Within optB88-vdW//rev-vdW-DF2, the reaction AlH(CH3)2* → AlH(CH3)* + CH3* on Al-terminated Al3Ti(110) (remark: this method puts whole depositions too far uphill) is found to have a reaction energy (each species adsorbed separately) of 0.02 eV.

Within PBEsol ΔSCF on r2SCAN+rVV10 geometries, a C atom (in C7H9; bonded to H and 2 C, and to Ru of the surface; C-C 1.43 to 1.45 Å, C-surface Ru 2.23 Å; one of 3 alike) of the adsorbed product of the step Ru(EtCp)2 → Ru(EtCp)* + EtCp* on Ru(0001)-p(2×2)-O (θ = 1/4, hcp sites) (surface concentration Γ = 0.99 nm⁻²) (remark: not checked against measurements; the product may have lower forms) is found to have a core-level C 1s binding-energy shift (relative to C bonded to H, 2 C and Ru in gaseous Ru(EtCp)2, 1.43, 1.43 and 2.18 Å from its heavy neighbours, after adding the adsorbate-free surface's work function) of -0.39 eV.

A Cl atom (in CH3AlCl; bonded to Al) of reacted AlMe2Cl (split into CH3AlCl (on Ge) and CH3 (on Ge)) on pristine p(2×2)-reconstructed Ge(100) with buckled dimers (surface concentration Γ = 0.78 nm⁻²) was studied in r2SCAN ΔSCF on r2SCAN+rVV10 geometries (remark: its lab check passed, but had no case like this; other products may be lower), where its core-level Cl 2p3/2 binding energy (from the vacuum level of the adsorbate-free surface, calibrated to one measured line) equals 203.26 eV.

Sr-doped m-ZrO2 (P21/c), 6.25 cat% Sr, with 3.12% compensating O vacancies (film constrained in plane to the (001) net of the polar phase, biaxially strained by +2%, own lowest-energy orientation, alloy modeled by one Zr30Sr2O62 SQS) was studied in HSE06 on r2SCAN+rVV10 geometries (remark: not checked against measurements; the monoclinic phase is strongly distorted), where its calculated band gap (counting any defect levels) equals 4.9 eV.

Within r2SCAN+rVV10, MgCp2 adsorbed on α-cristobalite SiO2(101) with 4.9 Si-CH3 per nm² (adsorbed as the whole molecule, 0.61 per square nanometre) (remark: not checked against measurements) is found to have an adsorption energy (negative if bound) of -0.51 eV.

Within RPBE//rev-vdW-DF2, breakdown of CH2CH already adsorbed on platinum (111) into CH2* and CH* (remark: not checked against measurements) is found to have a reaction energy (each species adsorbed separately) of -0.03 eV.

Within PBEsol on HSE06 geometries, a defect pair of a Mg substitutional on Zn and a Zn vacancy (MgZn–VZn) in monoclinic IGZO (InGaZnO4) (P2/m) (Ga and Zn ordered in rows, charge -1, spin 1/2, about C1 symmetry, nucleus: Ga with 4 O at 1.82 to 1.89 Å, 2.39 Å from the atom with the most spin) (remark: this charge is never the stable one; the isotropic part lacks core polarization) is found to have an isotropic ⁶⁹Ga hyperfine coupling a of -36.0 MHz and an axial ⁶⁹Ga hyperfine coupling b (A∥ = a + 2b) of 0.75 MHz.

Within transition-state theory on r2SCAN+rVV10, the reaction SiH3Cl → SiH3* + Cl* (opening one of the surface's Si-Si bonds) on Cl-terminated Si(100)-(2×1), one Cl per surface dimer atom (at a gas pressure of 10 Pa, in a 1.18 nm² simulation cell) (remark: this method missed its lab check on sticking probabilities; with estimated vibrations) is found to have a log10 of the prefactor of the reaction from the adsorbed state in s⁻¹ (250 °C) of 11.1 and a log10 of the rate constant of the reaction from the adsorbed state in s⁻¹ (250 °C) of -17.0.